DFT results

At the DFT-HSE06 level, antisite indium on the selenium sublattice in orthorhombic In2 Se4 Sr1 in #70 (32h position, fractional coordinates 0.02, 0.25, 0.59) (remark: further charges may be stable) shows an E(3+/+) - E_VBM of 0.76 eV, an E_CBM - E(3+/+) of 1.79 eV, an E(+/0) - E_VBM of 1.93 eV, an E_CBM - E(+/0) of 0.62 eV, an E(0/-) - E_VBM of 2.14 eV and an E_CBM - E(0/-) of 0.41 eV.
At the r²SCAN with HSE06 band edges level, N on O's site in Mg3Al14O24 in Cm (site 2a at 0.92 0 0.3) shows an E(0/-) - E_VBM of 1.73 eV and an E_CBM - E(0/-) of 4.71 eV.
According to DD-RSH-CAM, interstitial H in HfMo2O8 in P-31c (remark: further charges may be stable) has an E(+/0) - E_VBM of 4.54 eV and an E_CBM - E(+/0) of 1.70 eV.
According to DD-RSH-CAM, a sulfur-on-phosphorus substitution in orthorhombic P14 Sn1 Zn1 in #62 (8d site (0.14, 0.05, 0.12)) has an E(+/0) - E_VBM of 1.49 eV, an E_CBM - E(+/0) of 0.40 eV, an E(0/-) - E_VBM of 1.51 eV and an E_CBM - E(0/-) of 0.37 eV.
According to r²SCAN with HSE06 band edges, La on Ba's site in BaLa2ZnS5 in I4/mcm has an E(+/0) - E_VBM of 2.32 eV and an E_CBM - E(+/0) of 0.02 eV.
At the DFT-HSE06 level, a magnesium-on-copper substitution in hexagonal Au1 Cu1 Ga2 O4 in #187 (remark: further charges may be stable) shows an E(+/0) - E_VBM of 1.44 eV and an E_CBM - E(+/0) of 0.05 eV.
At the DD-RSH-CAM level, interstitial hydrogen in YAM (yttrium aluminium monoclinic) shows an E(+/-) - E_VBM of 5.16 eV and an E_CBM - E(+/-) of 2.59 eV.
At the DFT-HSE06 level, S on O's site next to W on Hf's site in monoclinic HfO2 in P21/c (remark: a level of S_O–W_Hf may be missing) shows an E(4+/2+) - E_VBM of 1.49 eV, an E_CBM - E(4+/2+) of 4.19 eV, an E(2+/+) - E_VBM of 2.75 eV, an E_CBM - E(2+/+) of 2.94 eV, an E(+/0) - E_VBM of 3.24 eV and an E_CBM - E(+/0) of 2.44 eV.
According to r²SCAN+rVV10 with HSE06 band edges, an arsenic-on-selenium substitution in orthorhombic Cu1 P2 Se1 in #61 has an E(0/-) - E_VBM of 0.71 eV and an E_CBM - E(0/-) of 0.75 eV.
According to DFT-HSE06, a lead-on-carbon substitution in 4H-carborundum (2b position, fractional coordinates 1/3, 2/3, 0.44) has an E(3+/2+) - E_VBM of 0.27 eV, an E_CBM - E(3+/2+) of 2.88 eV, an E(2+/+) - E_VBM of 0.61 eV, an E_CBM - E(2+/+) of 2.53 eV, an E(+/0) - E_VBM of 1.09 eV and an E_CBM - E(+/0) of 2.06 eV.
At the r²SCAN+rVV10 with HSE06 band edges level, a missing calcium atom in rhombohedral As6 Ca8 Sr1 in #148 (Wyckoff position 6c at (0, 0, 0.33)) shows an E(0/-) - E_VBM of 0.04 eV, an E_CBM - E(0/-) of 2.01 eV, an E(-/2-) - E_VBM of 0.16 eV and an E_CBM - E(-/2-) of 1.89 eV.
According to r²SCAN+rVV10 with HSE06 band edges, a chlorine-on-sulfur substitution in trigonal palladium thiophosphate in #164 (2d site at (1/3, 2/3, 0.6)) (remark: further charges may be stable) has an E(+/-) - E_VBM of 1.90 eV and an E_CBM - E(+/-) of 0.70 eV.
At the DFT-HSE06 level, a missing tellurium atom in rhombohedral diyttrium tritelluride in #166 (Wyckoff position 6c at (0, 0, 0.22)) (remark: further charges may be stable) shows an E(2+/+) - E_VBM of 0.84 eV, an E_CBM - E(2+/+) of 0.68 eV, an E(+/0) - E_VBM of 1.39 eV and an E_CBM - E(+/0) of 0.12 eV.
At the DFT-HSE06 level, a thulium-on-mercury substitution in orthorhombic Hg1 S2 Zn1 in #31 (remark: 4f levels left out) shows an E(+/0) - E_VBM of 1.48 eV and an E_CBM - E(+/0) of 0.01 eV.
According to DD-RSH-CAM, N vacancy in Ta3N5 in Cmcm (site 8f at 0 0.05 0.12) has an E(3+/+) - E_VBM of 2.02 eV and an E_CBM - E(3+/+) of 0.33 eV.
At the DFT-HSE06 level, interstitial H in SbPS4 in P-1 shows an E(+/-) - E_VBM of 1.67 eV and an E_CBM - E(+/-) of 1.08 eV.